Computed values

tetragonal TiBa₄Sb₄ (P4₂/nmc, No. 137), carbon incorporated on the antimony sublattice, in the growth that favours it most
functional: r²SCAN+rVV10 with HSE06 band edges
formation energy (E_F = E_g/2): 5.54 eV

clinopyroxene ZnSiO3 (C2/c), Zn on Si's site, in the growth that favours it most
functional: r²SCAN with HSE06 band edges
remark: further charges may be stable
formation energy (E_F = E_g/2): 2.44 eV

cubic ordered InAs₀.₈₇₅P₀.₁₂₅ (F-43m, No. 216), phosphorus-on-indium antisite defect, site 16e at 0.13 0.13 0.13, in the growth that favours it most
functional: r²SCAN+rVV10 with HSE06 band edges
remark: further charges may be stable
formation energy (E_F = E_g/2): 1.13 eV

tetragonal GaSr₂SbO₆ (I4/m, No. 87), interstitial hydrogen atom, in the growth that favours it most
functional: r²SCAN with HSE06 band edges
formation energy (E_F = E_g/2): 0.32 eV

4H-SiC (P6₃mc, No. 186), molybdenum incorporated on the silicon sublattice, site 2a at 0 0 0, in the growth that favours it most
functional: r²SCAN with HSE06 band edges
formation energy (E_F = E_g/2): 3.56 eV

Cu2ZnSiTeS3 (Cm), Cu vacancy, in the growth that favours it most
functional: r²SCAN with HSE06 band edges
formation energy (E_F = E_g/2): -0.10 eV

LiTaF6 (R-3), Li vacancy, in the growth that favours it most
functional: r²SCAN with HSE06 band edges
formation energy (E_F = E_g/2): -0.16 eV

orthorhombic MgCu₂SiSe₂S₂ (Fmm2, No. 42), aluminum incorporated on the silicon sublattice, in the growth that favours it most
functional: r²SCAN with HSE06 band edges
formation energy (E_F = E_g/2): -0.03 eV

alpha-GaPO₄, vacancy on the oxygen sublattice, site 6c at 0.09 0.68 0.27, in the growth that favours it most
functional: r²SCAN with HSE06 band edges
remark: further charges may be stable
formation energy (E_F = E_g/2): 0.94 eV

orthorhombic TaCuRb₂Se₄ (Fddd, No. 70), nitrogen incorporated on the selenium sublattice, in the growth that favours it most
functional: r²SCAN+rVV10 with HSE06 band edges
remark: further charges may be stable
formation energy (E_F = E_g/2): 2.15 eV

tetragonal BiMgBaF (P4/nmm, No. 129), vacancy on the magnesium sublattice, in the growth that favours it most
functional: r²SCAN+rVV10 with HSE06 band edges
remark: further charges may be stable
formation energy (E_F = E_g/2): 1.03 eV

Zn2Sn2As3N (C2), O on As's site, site 2a at 0 0.73 0, in equilibrium with the phases into which the crystal would decompose
functional: r²SCAN with HSE06 band edges
formation energy (E_F = E_g/2): 0.95 eV

trigonal Li₄P₂S₆ (P-3m1, No. 164), vacancy on the sulfur sublattice, site 6i at 0.44 0.56 0.75, in the growth that favours it most
functional: r²SCAN with HSE06 band edges
remark: further charges may be stable
formation energy (E_F = E_g/2): 0.56 eV

tetragonal ordered Hg₀.₇₅Cd₀.₂₅S (I-42m, No. 121), lanthanum incorporated on the mercury sublattice, site 4d at 0 0.5 0.25, in the growth that favours it most
functional: r²SCAN+rVV10 with HSE06 band edges
formation energy (E_F = E_g/2): 0.69 eV

rhombohedral MgCsH₃ (R-3m, No. 166), lithium incorporated on the magnesium sublattice, site 6c at 0 0 0.38, in equilibrium with the phases into which the crystal would decompose
functional: r²SCAN with HSE06 band edges
formation energy (E_F = E_g/2): 1.20 eV

Tb3Cu3Sb4 (I-43d), Te on Sb's site, in the growth that favours it most
functional: r²SCAN with HSE06 band edges
remark: further charges may be stable
formation energy (E_F = E_g/2): 0.75 eV

monoclinic V₂Sr₂O₇ (C2/m, No. 12), fluorine incorporated on the oxygen sublattice, site 4i at 0.37 0 0.71, in the growth that favours it most
functional: r²SCAN with HSE06 band edges
formation energy (E_F = E_g/2): 1.06 eV

rock-salt PbSe (Fm-3m, No. 225), lead self-interstitial, in the growth that favours it most
functional: r²SCAN+rVV10 with HSE06 band edges
remark: further charges may be stable
formation energy (E_F = E_g/2): 1.90 eV

AlSb (F-43m), Te on Sb's site, in the growth that favours it most
functional: r²SCAN+rVV10 with HSE06 band edges
remark: further charges may be stable
formation energy (E_F = E_g/2): 0.48 eV

rhombohedral AlZnSbTe (R3m, No. 160), vacancy on the zinc sublattice, in the growth that favours it most
functional: r²SCAN+rVV10 with HSE06 band edges
remark: further charges may be stable
formation energy (E_F = E_g/2): 0.55 eV

Bi3B5O12 (Pnma), O vacancy, site 4c at 0.34 0.25 0.15, in the growth that favours it most
functional: r²SCAN+rVV10 with HSE06 band edges
formation energy (E_F = E_g/2): 1.22 eV

monoclinic In₂ZnAg₂S₅ (Cm, No. 8), lithium incorporated on the zinc sublattice, in the growth that favours it most
functional: r²SCAN with HSE06 band edges
formation energy (E_F = E_g/2): 0.06 eV

tetragonal BeAg₂SiSe₄ (I-4, No. 82), vacancy on the silver sublattice, site 2c at 0 0.5 0.25, in the growth that favours it most
functional: r²SCAN with HSE06 band edges
formation energy (E_F = E_g/2): -0.22 eV

CuAu-ordered InAlAs2 (P-4m2), Sn on In's site, in the growth that favours it most
functional: r²SCAN+rVV10 with HSE06 band edges
formation energy (E_F = E_g/2): 0.13 eV